Simulation summary

According to DFT-HSE06, Hg substituting for Ga in BaGaAl (P4/nmm) (1 in 8) (remark: doubtful: it includes the strain energy of another functional's geometry) has a substitution energy of 0.34 eV.
At the SevenNet-l3i5 (machine-learned potential) level, a Mn atom occupying a Fe lattice site in Zr5FeSb3 (zirconium iron antimonide) (P6_3/mcm, #193) (1 in 4) shows a substitution energy of 0.04 eV.
According to r2SCAN+rVV10, a Nb atom occupying a Sn lattice site in ilmenite-type calcium stannate (1 in 8) has a substitution energy of -2.17 eV.
According to r2SCAN+D3(BJ), a Ga atom occupying a Hg lattice site in CdHg2S3 (cadmium mercury sulfide) (C2, #5) (1 in 8) has a substitution energy of 0.15 eV.
According to DFT-r2SCAN, a Mo atom occupying a Cr lattice site in V4CrMn3 intermetallic (P4/mmm, #123) (1 in 4) has a substitution energy of 0.15 eV.
According to DFT-r2SCAN, a P atom occupying an In lattice site in AgInSe2 (silver indium selenide) (R-3m, #166) (1 in 7) has a substitution energy of 1.84 eV.
According to DFT-r2SCAN, a Ni atom occupying a Ge lattice site in A15 Mo3Ge (Pm-3n, #223) (1 in 8) has a substitution energy of 0.49 eV.
According to r2SCAN+D3(BJ), a Cu atom occupying a Ge lattice site in rutile germanium dioxide (P4_2/mnm, #136) (1 in 8) has a substitution energy of 5.53 eV.
According to r2SCAN+SOC, a Se atom occupying a S lattice site (site 4 of 8) in Ta2NbWS8 (tantalum niobium tungsten sulfide) (P3m1, #156) (1 in 32) (remark: doubtful: it includes the strain energy of another functional's geometry) has a substitution energy of 0.38 eV.
According to DFT-HSE06, a Ge atom occupying an In lattice site (site 3 of 4) in In7P6As (Imm2, #44) (1 in 14) (remark: doubtful) has a substitution energy of 1.54 eV.
According to r2SCAN+D3(BJ)-ATM, C substituting for N (5-fold site) in Li4Sr3Ge2N6 (C2/m) (1 in 18) has a substitution energy of 3.05 eV.
At the DFT-PBEsol level, a Pb atom occupying a Cu lattice site (site 1 of 2) in enargite-type copper selenophosphate (1 in 12) shows a substitution energy of 0.68 eV.
At the rVV10 level, a Nb atom occupying a vanadium lattice site (next to 1 S and 5 Se) in V2Mo2S5Se3 (Pm, #6) (1 in 4) shows a substitution energy of -0.34 eV.
At the DFT-HSE06 level, Ir substituting for Zr in ZrS (P4/nmm) (1 in 16) (remark: doubtful: the cells may differ in a second way, such as a distortion that only some of them made, so their differences needn't come from the stated change) shows a substitution energy of 1.78 eV.
According to SevenNet-0 (machine-learned potential), Cd substituting for In (site 3 of 5) in In5AlN5As (P1) (1 in 10) has a substitution energy of 0.68 eV.
According to DFT-PBEsol, a Br atom occupying a Cl lattice site in SnCs2Cl2At2 (I4/mmm, #139) (1 in 10) has a substitution energy of 0.27 eV.